Computed values

gaseous Rh(CO)3(NO) (name: tricarbonyl(nitrosyl)rhodium) was studied in binary-encounter-Bethe (BEB) theory on G0W0 levels//ωB97X-D3(BJ) (remark: not checked against measurements), where its total electron impact ionisation cross-section at 10 eV equals 0.365 Å², its total electron impact ionisation cross-section at 12 eV equals 1.24 Å², its total electron impact ionisation cross-section at 15 eV equals 2.55 Å², its total electron impact ionisation cross-section at 20 eV equals 5.55 Å², its total electron impact ionisation cross-section at 30 eV equals 11.0 Å² and its total electron impact ionisation cross-section at 50 eV equals 16.0 Å².
Within binary-encounter-Bethe (BEB) theory on G0W0 levels//ωB97X-D3(BJ), gaseous SnMe3I (name: iodotrimethyltin) (remark: not checked against measurements) is found to have a total electron impact ionisation cross-section at 10 eV of 0.306 Å², a total electron impact ionisation cross-section at 12 eV of 1.79 Å², a total electron impact ionisation cross-section at 15 eV of 4.43 Å², a total electron impact ionisation cross-section at 20 eV of 9.33 Å², a total electron impact ionisation cross-section at 30 eV of 15.5 Å² and a total electron impact ionisation cross-section at 50 eV of 19.4 Å².
gaseous GaMe3(PMe3) (name: trimethyl(trimethylphosphine)gallium) was studied in binary-encounter-Bethe (BEB) theory on G0W0 levels//ωB97X-D3(BJ) (remark: not checked against measurements), where its total electron impact ionisation cross-section at 10 eV equals 0.524 Å², its total electron impact ionisation cross-section at 12 eV equals 1.53 Å², its total electron impact ionisation cross-section at 15 eV equals 4.37 Å², its total electron impact ionisation cross-section at 20 eV equals 10.6 Å², its total electron impact ionisation cross-section at 30 eV equals 19.4 Å² and its total electron impact ionisation cross-section at 50 eV equals 25.9 Å².
Within binary-encounter-Bethe (BEB) theory on G0W0 levels//ωB97X-D3(BJ), gaseous As4 (name: tetraarsenic) (remark: not checked against measurements) is found to have a total electron impact ionisation cross-section at 10 eV of 0.823 Å², a total electron impact ionisation cross-section at 12 eV of 3.37 Å², a total electron impact ionisation cross-section at 15 eV of 6.85 Å², a total electron impact ionisation cross-section at 20 eV of 11.2 Å², a total electron impact ionisation cross-section at 30 eV of 15.9 Å² and a total electron impact ionisation cross-section at 50 eV of 17.9 Å².
Within binary-encounter-Bethe (BEB) theory on G0W0 levels//ωB97X-D3(BJ), gaseous WCl3(OH) (name: trichloro(hydroxo)tungsten) (remark: not checked against measurements) is found to have a total electron impact ionisation cross-section at 10 eV of 0.301 Å², a total electron impact ionisation cross-section at 12 eV of 0.655 Å², a total electron impact ionisation cross-section at 15 eV of 2.73 Å², a total electron impact ionisation cross-section at 20 eV of 6.93 Å², a total electron impact ionisation cross-section at 30 eV of 12.4 Å² and a total electron impact ionisation cross-section at 50 eV of 16.6 Å².
Within binary-encounter-Bethe (BEB) theory on Hartree-Fock orbitals with an ωB97M-V threshold, gaseous Mn(CF3)(CO)4 (name: tetracarbonyl(trifluoromethyl)manganese) (remark: not checked against measurements) is found to have a total electron impact ionisation cross-section at 10 eV of 0.0955 Å², a total electron impact ionisation cross-section at 12 eV of 0.282 Å², a total electron impact ionisation cross-section at 15 eV of 0.820 Å², a total electron impact ionisation cross-section at 20 eV of 2.33 Å², a total electron impact ionisation cross-section at 30 eV of 7.43 Å² and a total electron impact ionisation cross-section at 50 eV of 13.2 Å².
gaseous Ge(NH2)4 (name: tetraaminogermane) was studied in binary-encounter-Bethe (BEB) theory on G0W0 levels//ωB97X-D3(BJ) (remark: not checked against measurements), where its total electron impact ionisation cross-section at 10 eV equals 0.133 Å², its total electron impact ionisation cross-section at 12 eV equals 0.903 Å², its total electron impact ionisation cross-section at 15 eV equals 2.48 Å², its total electron impact ionisation cross-section at 20 eV equals 5.56 Å², its total electron impact ionisation cross-section at 30 eV equals 10.1 Å² and its total electron impact ionisation cross-section at 50 eV equals 13.9 Å².
gaseous FeCl2(CO)2 (name: dicarbonyldichloroiron) was studied in binary-encounter-Bethe (BEB) theory on G0W0 levels//ωB97X-D3(BJ) (remark: not checked against measurements), where its total electron impact ionisation cross-section at 10 eV equals 0.0190 Å², its total electron impact ionisation cross-section at 12 eV equals 0.481 Å², its total electron impact ionisation cross-section at 15 eV equals 2.25 Å², its total electron impact ionisation cross-section at 20 eV equals 5.18 Å², its total electron impact ionisation cross-section at 30 eV equals 10.0 Å² and its total electron impact ionisation cross-section at 50 eV equals 14.4 Å².
Within binary-encounter-Bethe (BEB) theory on G0W0 levels//ωB97X-D3(BJ), gaseous Co(EtCp)H (name: (ethylcyclopentadienyl)hydridocobalt) (remark: not checked against measurements) is found to have a total electron impact ionisation cross-section at 10 eV of 0.426 Å², a total electron impact ionisation cross-section at 12 eV of 1.31 Å², a total electron impact ionisation cross-section at 15 eV of 3.41 Å², a total electron impact ionisation cross-section at 20 eV of 7.65 Å², a total electron impact ionisation cross-section at 30 eV of 14.0 Å² and a total electron impact ionisation cross-section at 50 eV of 19.5 Å².
Within binary-encounter-Bethe (BEB) theory on G0W0 levels//ωB97X-D3(BJ), gaseous Ti(OMe)4(OMe2) (name: (dimethyl ether)tetramethoxotitanium) (remark: not checked against measurements) is found to have a total electron impact ionisation cross-section at 10 eV of 0.0694 Å², a total electron impact ionisation cross-section at 12 eV of 1.33 Å², a total electron impact ionisation cross-section at 15 eV of 3.98 Å², a total electron impact ionisation cross-section at 20 eV of 10.8 Å², a total electron impact ionisation cross-section at 30 eV of 20.9 Å² and a total electron impact ionisation cross-section at 50 eV of 29.8 Å².
gaseous Rh(SiH3)(CO)3 (name: tricarbonyl(silyl)rhodium) was studied in binary-encounter-Bethe (BEB) theory on Hartree-Fock orbitals with an ωB97M-V threshold (remark: not checked against measurements), where its total electron impact ionisation cross-section at 10 eV equals 0.249 Å².
Within binary-encounter-Bethe (BEB) theory on G0W0 levels//ωB97X-D3(BJ), gaseous BMe (name: methylboron) (remark: not checked against measurements) is found to have a total electron impact ionisation cross-section at 10 eV of 0.223 Å², a total electron impact ionisation cross-section at 12 eV of 0.627 Å², a total electron impact ionisation cross-section at 15 eV of 1.13 Å², a total electron impact ionisation cross-section at 20 eV of 2.38 Å², a total electron impact ionisation cross-section at 30 eV of 4.07 Å² and a total electron impact ionisation cross-section at 50 eV of 5.29 Å².